Computed values

r2SCAN+rVV10 with HSE06 band edges predicts that F-43m BN (110) deposited on Fm-3m BaF2 (110) has a valence band offset of BN with respect to BaF2 of 3.47 eV and a conduction band offset of BN with respect to BaF2 of 0.422 eV.

r2SCAN+rVV10 with HSE06 band edges gives P-3c1 Mg4Nb2O9 (0001) deposited on P63/mmc WSe2 (0001) a valence band offset of Mg4Nb2O9 with respect to WSe2 of -0.863 eV and a conduction band offset of Mg4Nb2O9 with respect to WSe2 of 2.97 eV.

r2SCAN+rVV10 with HSE06 band edges gives P42/mnm MgF2 (110) deposited on I-42d AgInSe2 (101) a valence band offset of MgF2 with respect to AgInSe2 of -5.59 eV and a conduction band offset of MgF2 with respect to AgInSe2 of 3.16 eV.

r2SCAN+rVV10 with HSE06 band edges predicts that F-43m GaN (100) deposited on I4/mmm Ba2PbO4 (001) has a valence band offset of GaN with respect to Ba2PbO4 of 1.40 eV and a conduction band offset of GaN with respect to Ba2PbO4 of 1.99 eV.

r2SCAN+rVV10 with HSE06 band edges predicts that Fm-3m SrS (100) deposited on C2/m GaTe (20-1) has a valence band offset of SrS with respect to GaTe of -0.211 eV and a conduction band offset of SrS with respect to GaTe of 1.55 eV.

r2SCAN+rVV10 with HSE06 band edges predicts that P42/ncm AuBr (001) deposited on Fd-3m Si (100), fit 3 has a valence band offset of AuBr with respect to Si of -0.198 eV and a conduction band offset of AuBr with respect to Si of 1.19 eV.

r2SCAN+rVV10 with HSE06 band edges gives Fm-3m LiF (100) deposited on P4/nmm LaOF (001) a valence band offset of LiF with respect to LaOF of -2.73 eV and a conduction band offset of LiF with respect to LaOF of 2.72 eV.

r2SCAN+rVV10 with HSE06 band edges predicts that Fm-3m Rb2Se(110) on Pm-3m BaSnO3(110), fit 2 has a valence band offset of Rb2Se with respect to BaSnO3 of 1.40 eV and a conduction band offset of Rb2Se with respect to BaSnO3 of 1.45 eV.